First-principles data

GGA-PBEsol run on ordered ZnS₀.₅Se₀.₅ [No. 26], (010) surface, 20.2 Å film finished: ionization potential (IP) = 5.66 eV
GGA-PBEsol run on Cu2Sb-type manganese aluminum germanide, (100) surface, 3.8 Å film finished: DOS within ~0.2 eV of EF = 0.823 states/eV per atom, spin polarization near the Fermi level = -43.49 %, maximum local spin moment = 2.852 Bohr magnetons
PBE+D3(BJ) run on ordered Ga₁.₅Al₀.₅O₃ [No. 8], neutral Ga vacancy (V(Ga)) (site 1 of 3), 30-atom cell, from the pure elements (remark: doubtful: it includes the strain energy of another functional's geometry) finished: defect formation energy = 9.21 eV
mBJ run on ordered Ge₀.₂₅Si₀.₇₅O₂ [No. 65], N substituting for O (N(O)) (site 1 of 3), 1 in 16 finished: net spin magnetisation per cell = 1 Bohr magnetons, maximum local spin moment = 0.652 Bohr magnetons
PET-OMat-S (machine-learned potential) run on SrCaTi₂O₆ [No. 225] finished: V/N = 12.0 Å^3/atom
MACE-MPA-0+D3(BJ) (machine-learned potential) run on Ge₂CO₂ [No. 119] finished: B0 = 99 GPa
GGA-PBEsol run on Y₃AlO₆ [No. 8] finished: closest atom–atom distance = 1.769 Å
MACE-MPA-0 (machine-learned potential) run on BaNi2As2 [C2/m] finished: V/N = 20.4 Å^3/atom